Calculated properties

Crystal  Symmetry  System  Method  Result
Cu3AsS4  P-43m  Si substituting for S, 1 in 16  r²SCAN  lattice constant a 5.275 Å; mean distance between the dopant and its 4 nearest neighbours 2.357 Å; relative change in volume per atom 0.816 %
trigonal Ca3Cu2Mn2As4 (calcium copper manganese arsenide)  #164  Ge-on-As substitution (3-fold site), substitution level 1/12  r²SCAN  lattice constant a 4.170 Å; c-axis length 15.07 Å; mean distance between the dopant and its 3 nearest neighbours 2.394 Å; relative change in volume per atom 0.347 %
tetragonal intermetallic CrRh2Sn  #123  -  r²SCAN  lattice constant a 4.162 Å; c-axis length 3.540 Å
orthorhombic CdZn3Si2O8  #44  -  r²SCAN  lattice constant a 5.672 Å; unit cell dimension b 5.907 Å; c-axis length 8.654 Å
tetragonal intermetallic ScRh2Pt  #123  Ag-on-Rh substitution, 25% Ag doping  r²SCAN  lattice constant a 3.955 Å; c-axis length 3.971 Å; mean distance between the dopant and its 12 nearest neighbours 2.800 Å; relative change in volume per atom 2.925 %
ZrPt6Zn5  Cmmm  -  r²SCAN  lattice constant a 4.076 Å; unit cell dimension b 12.12 Å; c-axis length 7.226 Å; crystal density 14.78 g/cm^3; mean distance to the closest neighbouring atom 2.669 Å; shortest interatomic distance 2.643 Å
trigonal HfTaSSe3  #156  I-on-S substitution, substitution level 1/4  r2SCAN+D3(BJ)  lattice constant a 3.647 Å; c-axis length 12.46 Å; mean distance between the dopant and its 3 nearest neighbours 2.961 Å; relative change in volume per atom 4.712 %
monoclinic CuGaSTe  #9  -  HSE06  lattice constant a 8.070 Å; unit cell dimension b 8.072 Å; c-axis length 6.842 Å; crystal density 5.322 g/cm^3; mean distance to the closest neighbouring atom 2.391 Å; angle between the a and c axes of the conventional cell 124.9 degrees